## aluminum nitride (AlN), boron–lithium complex (BAl–LiAl), charge 0, spin 1, about C1 symmetry, nucleus: Li with 4 N at 1.89 to 2.33 Å, part of the defect, 2.33 Å from the atom with the most spin
HSE06 results
smallest-magnitude principal component of the ⁷Li HFC tensor: -5.11 MHz
intermediate-magnitude principal value of the ⁷Li hyperfine tensor: -5.27 MHz
A(⁷Li) principal value (largest in magnitude): -9.44 MHz